DFT results

the gas-phase electron-impact dissociative ionization GeH3Cl + e⁻ → Cl⁺ + GeH3 + 2e⁻ was studied in B2GP-PLYP-D3(BJ)//ωB97X-D3(BJ) (remark: not checked against measurements), where its thermochemical threshold energy at 0 K equals 16.96 eV.

Within PBEsol ΔSCF on r²SCAN+rVV10 geometries, a Cl atom (bonded to Hf; accepting an H bond from O; one of 3 alike) of intact adsorbed HfCl4 on amorphous HfO2 with 6.7 OH groups/nm² (θ = 0.84 nm⁻²) (remark: not checked against measurements; one small patch, and a learned potential made the glass) is found to have a core-level Cl 2p3/2 binding-energy shift (relative to Cl bonded to Hf in gaseous HfCl4) of -3.06 eV.

Within r²SCAN+rVV10, Mg_Al at the 180° (10-10) domain wall in wurtzite AlN (inversion domain boundary of zigzag IDB* type, charge state -1, wall area per defect 93 Å²) (remark: not checked against measurements; uncorrected for its images' field, which can attract the wall) is found to have a binding energy to the wall (positive if they attract) of 0.083 eV and a size of its energy difference between the two domains of 0.000 eV.

Within hybrid DFT (HSE06), an adatom of Sn on free-standing monolayer 2H-MoS2 (remark: not checked against measurements) is found to have a formation energy when neutral (from α-Sn) of 2.39 eV.

Within r²SCAN + Landauer transport, Σ3 (112)[1-10] symmetric tilt grain boundary of CsCl-structured NiAl with substitutional Mg on Al sites (solute coverage of 4.98 nm⁻²) (remark: this method missed its lab check on pure metals' clean boundaries; may not be converged) is found to have a specific resistance added to the clean boundary's of 0.081 fΩ m², a specific resistance of 0.372 fΩ m², a mean electron reflection probability of 28.0 % and a Landauer conductance per area of 0.7540 ×10¹⁵ S/m².

Within DFT (LDA), ZrO2 in the tetragonal P42/nmc structure with Gd replacing 6.25% of the cations, charge-balanced by vacancies on 1.56% of the O sites (epitaxial constraint: polar phase (111), biaxial strain -2%, orientation of lowest energy for this phase, 1 SQS, Zr30Gd2O63) (remark: the same calculation in r2SCAN+rVV10 missed its lab check) is found to have a mean static permittivity (at fixed strain) of 35.4, a static permittivity normal to the film (at fixed strain, with its fourfold axis at about 55° to the film's normal) of 41.9, a lowest principal static permittivity (at fixed strain) of 23.8, a middle principal static permittivity (at fixed strain) of 33.4 and a highest principal static permittivity (at fixed strain) of 49.0.

Within ωB97X-D3(BJ), the gas-phase silylation Pt(acac)2 + SiH4 → Pt(SiH3)(acac) + Hacac (Hacac: acetylacetone (enol), acac: acetylacetonate) (remark: a species has a lower, rearranged form) is found to have a Pt-Si distance (new bond in the first product) of 2.13 Å, a Pt-Si Mayer bond order (new bond in the first product) of 1.51 and a Hirshfeld charge on the Pt in the first product of 0.11 e.

Within transition-state theory on optB88-vdW//r²SCAN+rVV10, the reaction Ru(EtCp)2 → C14H17Ru* + H* (by C-H scission; Ru(EtCp)2 = bis(ethylcyclopentadienyl)ruthenium) at a full inhibitor layer of hexamethyldisilazane (bound by SiMe3(NHSiMe3) → Si2C6H18N* + ½ H2; 1.9 per nm²), less one molecule per cell, on clean ruthenium (0001) surface (in-plane cell area 1.57 nm², pressure of the gas 10 Pa) (remark: not checked against measurements; a higher saddle may lie on the way; assumes that the H is carried off; other bonds change too; with estimated vibrations) is found to have a log10 of the net rate per site in s⁻¹, ignoring competing reactions (150 °C) of 4.2, a log10 of the net rate per site in s⁻¹, ignoring competing reactions (250 °C) of 4.1 and a log10 of the net rate per site in s⁻¹, ignoring competing reactions (350 °C) of 4.1.

An O atom (bonded to 2 In and 1 Ga; 2.42 Å from the defect) at interstitial H (charge -1; as H on metal; nearest metals In at 1.8 Å, Zn at 1.9 Å, Ga at 2.7 Å, In at 2.9 Å and In at 3.3 Å) in amorphous mixed oxide of indium, gallium and zinc in the atomic proportions 3:1:1 was studied in DFT (r2SCAN) (remark: such values missed their lab check; a learned potential made the glass; usually not the lowest form at this charge), where its quadrupole coupling C_Q of ¹⁷O equals 5.39 MHz and its field-gradient asymmetry η equals 0.63.

A Zn atom (neighbours O at 1.93, 1.95, 1.97 and 2.11 Å; nearest metal Ga at 2.87 Å; 2.52 Å from the defect) at interstitial H (charge +1; as a hydroxyl; nearest metals Zn at 2.5 Å, Zn at 2.5 Å, In at 2.6 Å, In at 2.8 Å and In at 3.1 Å) in am-InGaZnO4 was studied in LAK on r²SCAN geometries (remark: such values missed their lab check; a learned potential made the glass; includes a lasting rearrangement of the glass; the sign means little, as η is near 1), where its quadrupole coupling C_Q of ⁶⁷Zn equals 20.6 MHz and its field-gradient asymmetry η equals 0.86.

A Cl atom (in Cl3MoO; bonded to Mo) of reacted MoOCl4 (split into Cl3MoO (on Mo and O) and Cl (on Mo)) on Mo(110), with half a layer of O in threefold hollows (2×1) (coverage 0.89 per nm²) was studied in r²SCAN on r²SCAN+rVV10 geometries (remark: other products may be lower), where its Bader charge of Cl (ground state) equals -0.50 e, its Bader charge of Cl (with the core hole, counting its charge) equals 0.04 e and its adsorbate's gain of Bader electrons with the core hole (which overstates the charge transfer) equals 0.77.

Within harmonic transition-state theory on rev-vdW-DF2, the reaction CH4* → CH3* + H* on Al-terminated θ-CuAl2(001) precovered with 8.2 CH3 per nm² (simulation cell of 1.46 nm² in the surface plane) (remark: this method missed its lab check on clean surfaces' barriers; the surface itself rearranges; the layer rearranges into a higher form than its reference, and a lower one may exist) is found to have a log10 of the backward rate constant in s⁻¹ (300 °C, per site at unit coverages) of 1.1.

Within B2GP-PLYP-D3(BJ)//ωB97X-D3(BJ), the gas-phase dissociation AsCl2(NEt2) → AsCl2 + NEt2 (remark: not checked against measurements) is found to have a bond dissociation energy at 0 K of 2.59 eV.

CH3CH2CH2CH3 on Al/Ir-terminated IrAl(110) was studied in detailed balance with unit sticking on r²SCAN+rVV10//rev-vdW-DF2 (remark: the same calculation in rev-vdW-DF2 missed its lab check on binding energies), where its log10 of the desorption rate constant in s⁻¹ (200 °C) equals 10.5, its log10 of the desorption rate constant in s⁻¹ (300 °C) equals 11.4 and its log10 of the desorption rate constant in s⁻¹ (400 °C) equals 11.9.

interstitial H in amorphous In-Ga-Zn oxide (In:Ga:Zn = 1:2:1) (171-atom sample no. 8) was studied in r²SCAN + transition-state theory (remark: a learned potential made the glass; the activation energy is too high, to judge by measurements), where its log10 of the defect's diffusivity in cm²/s (at 100 °C, Fermi level at the conduction band minimum, with trapping at charge -1) equals -22.4, its log10 of the defect's diffusivity in cm²/s (at 200 °C, Fermi level at the conduction band minimum, with trapping at charge -1) equals -17.9, its log10 of the defect's diffusivity in cm²/s (at 300 °C, Fermi level at the conduction band minimum, with trapping at charge -1) equals -14.9 and its log10 of the defect's diffusivity in cm²/s (at 400 °C, Fermi level at the conduction band minimum, with trapping at charge -1) equals -12.8.

LiIrIn2 (space group Fm-3m) was studied in DFT (PBEsol) (remark: not checked against measurements), where its squared Drude plasma energy equals 48.1 eV².